First-principles data

orthorhombic Au2MgSiSe4 [Pmn2_1, orthorhombic] by r²SCAN -> lowest zone-center optical phonon frequency (negative if imaginary) 25.49 cm⁻¹, mean clamped-ion dielectric constant 6.961, directionally averaged long-wavelength refractive index 2.639
rhombohedral PbBaI [R-3m, rhombohedral], under uniaxial strain of +3% in the [11-20] direction, other dimensions fixed by rVV10 -> lowest zone-center optical phonon frequency (negative if imaginary) 35.10 cm⁻¹
orthorhombic AuS2Br [C222_1, orthorhombic] by rVV10 -> lowest zone-center optical phonon frequency (negative if imaginary) 34.29 cm⁻¹
monoclinic Ga2In2AsP2Sb [P2, monoclinic], at p = 0.5 GPa by r²SCAN -> lowest zone-center optical phonon frequency (negative if imaginary) 57.37 cm⁻¹
tetragonal SnPd5Ge [P4/mmm, tetragonal] by GGA-PBEsol -> lowest zone-center optical phonon frequency (negative if imaginary) 89.85 cm⁻¹, ab-plane electron-phonon resistivity at 300 K 12.65 micro-ohm cm, phonon-limited electrical resistivity ρ_c at 300 K 10.27 micro-ohm cm, electron-phonon interaction constant lambda 0.113, electron mean free path λ (300 K) 26.40 nm
BaLaNi2P2 [P-3m1], on the lattice of BaLaNi2As2 by SevenNet-l3i5 (machine-learned potential) -> lowest zone-center optical phonon frequency (negative if imaginary) 57.58 cm⁻¹
orthorhombic Zn4MgS3Te2 [Imm2, orthorhombic] by GGA-PBEsol -> lowest zone-center optical phonon frequency (negative if imaginary) 38.34 cm⁻¹
tetragonal ZnZrMg [P4/nmm, tetragonal] by BEEF-vdW -> lowest zone-center optical phonon frequency (negative if imaginary) 67.61 cm⁻¹
La2Rh3Ge [R-3m], -4.5% biaxial strain in the (0001) plane, other dimensions held by PET-OMat-S (machine-learned potential) -> lowest zone-center optical phonon frequency (negative if imaginary) 79.80 cm⁻¹
rhombohedral Y2CdSiO6 [R-3, rhombohedral] by GGA-PBEsol -> lowest zone-center optical phonon frequency (negative if imaginary) 123.8 cm⁻¹, mean clamped-ion dielectric constant 4.461, directionally averaged long-wavelength refractive index 2.112, optical birefringence (extraordinary minus ordinary) -0.112
Y2Ni2CSi2 [C2/m], at 1.5 GPa by HSE06 -> lowest zone-center optical phonon frequency (negative if imaginary) 126.2 cm⁻¹
Pt9Al2Sn [P-3m1] by GGA-PBEsol -> lowest zone-center optical phonon frequency (negative if imaginary) 46.54 cm⁻¹
trigonal GeBi4Te7 [P-3m1, trigonal] by GFN1-xTB (tight binding) -> lowest zone-center optical phonon frequency (negative if imaginary) -152.5 cm⁻¹
hexagonal SnHgBa [P-6m2, hexagonal] by WC -> lowest zone-center optical phonon frequency (negative if imaginary) -25.58 cm⁻¹
rhombohedral ZnMgS2 [R3m, rhombohedral] by GGA-PBEsol -> lowest zone-center optical phonon frequency (negative if imaginary) 72.21 cm⁻¹
tetragonal Zn2MgO3 [I-4m2, tetragonal], biaxial ε_∥ = -2.25%, (110) plane by GGA-PBEsol -> lowest zone-center optical phonon frequency (negative if imaginary) 116.6 cm⁻¹, average lattice thermal conductivity at 300 K 30.65 W/mK, lattice contribution to the thermal conductivity normal to the c axis at 300 K 34.20 W/mK, Tr(κ_L)/3 at 300 K with zero isotopic mass variance 33.07 W/mK
hexagonal Au2ScHgSi2 [P-6m2, hexagonal] by GGA-PBEsol -> lowest zone-center optical phonon frequency (negative if imaginary) 71.44 cm⁻¹
Mg3HgS4 [Cmmm] by GGA-PBEsol -> lowest zone-center optical phonon frequency (negative if imaginary) 40.90 cm⁻¹
In2AlP3 [C2221] by r²SCAN -> lowest zone-center optical phonon frequency (negative if imaginary) 69.44 cm⁻¹, average lattice thermal conductivity at 300 K 26.93 W/mK, Tr(κ_L)/3 at 300 K with zero isotopic mass variance 27.00 W/mK
tetragonal Al3Si2N3O4 [I-4m2, tetragonal] by MACE-MPA-0 (machine-learned potential) -> lowest zone-center optical phonon frequency (negative if imaginary) -260.4 cm⁻¹
trigonal ZnS [P3m1, trigonal], biaxial ε_∥ = -1.5%, (10-10) plane by PET-OMAD-S+D3(BJ) (machine-learned potential) -> lowest zone-center optical phonon frequency (negative if imaginary) 31.61 cm⁻¹
rhombohedral Al2In5P4As3 [R3m, rhombohedral] by GGA-PBEsol -> lowest zone-center optical phonon frequency (negative if imaginary) 28.64 cm⁻¹
TaNbV3 [Cm], at 6 GPa by GGA-PBEsol -> lowest zone-center optical phonon frequency (negative if imaginary) 139.9 cm⁻¹
monoclinic InCu2 [C2/c, monoclinic], biaxial ε_∥ = +2.4%, (010) plane by HSE06 -> lowest zone-center optical phonon frequency (negative if imaginary) 44.33 cm⁻¹